Simulation summary

Formula; Symmetry; Functional; Volume per atom [A^3/atom]
Ga4Si9P10Te3; Pm-3, cubic; r²SCAN+rVV10; 19.3